First-principles data

| formula | symmetry | case | functional | calculated E_g [eV] |
|---|---|---|---|---|
| Cs3RbS2 | P-4m2 | at 0.5 GPa | HSE | 2.86 |